{"compound": "D022 VPd3", "space_group": "I4/mmm", "system": "-2% biaxial strain in the (001) plane", "method": "hybrid DFT (HSE06)", "remark": "doubtful: the run may have ended in a false, metastable or unconverged electronic or spin state", "D(E) averaged from about 0.2 eV below to about 0.2 eV above EF [states/eV per atom]": 0.330, "near-EF spin polarization [%]": 14.14, "maximum spin magnetic moment on a single atom [Bohr magnetons]": 1.294, "average in-plane normal stress (+ tensile, − compressive) [GPa]": -5.211}
{"compound": "cubic PdAuZrMg", "space_group": "F-43m, no. 216", "method": "DFT-PBEsol", "D(E) averaged from about 0.2 eV below to about 0.2 eV above EF [states/eV per atom]": 0.682, "average vF [10⁵ m/s]": 4.886, "arithmetic mean of the Voigt and Reuss shear moduli [GPa]": 34.28, "E_Hill [GPa]": 94.71, "single-crystal elastic constant C11 [GPa]": 163.9, "single-crystal elastic constant C12 [GPa]": 117.9}